According to r²SCAN on r²SCAN+rVV10 geometries, the adsorbed product of the step O-MoCl4* + N2H4 → O-MoCl3(NHNH2)* + HCl (earlier: MoCl5 binds at O-H and loses Cl as HCl) on α-cristobalite SiO2(101) surface with 4.9 single silanol groups per nm² (coverage = 0.61/nm2) (remark: the product may have lower forms) has a shift of the vacuum level by the adsorbate (relative to the adsorbate-free surface) of 0.21 eV.